{"compound": "rhombohedral SnSi4C5", "space_group": "R3m, rhombohedral", "method": "r2SCAN meta-GGA", "lattice constant a [Å]": 3.175, "lattice constant c [Å]": 39.22}
{"compound": "tetragonal Ca6LaTe8", "space_group": "I4/mmm, tetragonal", "system": "Vac_{Te}⁰ (6-fold site), 30-atom supercell, elemental reference states", "method": "DFT (PBEsol)", "formation energy [eV]": 1.69}
{"compound": "(010)-oriented orthorhombic SrCaAuAl surface", "space_group": "Amm2, orthorhombic", "system": "t_film = 6.5 Å", "method": "BLYP", "computed band gap [eV]": 0.00}
{"compound": "V6IrRh", "space_group": "Pm-3", "method": "LAK", "computed band gap [eV]": 0.00}
{"compound": "BaNiSb", "space_group": "P213", "system": "(001) surface, 13.6 Å film", "method": "HISS", "density of states within about 0.2 eV of the Fermi level [states/eV per atom]": 0.405}
{"compound": "tetragonal Ti4TaRu5", "space_group": "P4/mmm, tetragonal", "method": "DFT (PBEsol)", "elastic constant C44 [GPa]": 94.63, "Poisson's ratio (Hill average)": 0.302, "longitudinal speed of sound in a polycrystal [km/s]": 6.181, "transverse speed of sound in a polycrystal [km/s]": 3.292, "elastic Debye temperature [K]": 450.2}
{"compound": "α-Ta2C", "system": "Cd_{Ta}, 1 out of 18", "method": "MACE-MPA-0 (machine-learned potential)", "substitution energy [eV]": 3.24}
{"compound": "tetragonal Fe5Sn7", "space_group": "I4mm, tetragonal", "system": "In_{Sn} (site 1 of 3), 1 out of 21", "method": "BLYP", "density of states within about 0.4 eV of the Fermi level [states/eV per atom]": 0.784, "spin polarisation near the Fermi level [%]": -29.30, "net spin moment of the cell [μB]": 28.29, "largest spin moment on one atom [μB]": 2.104}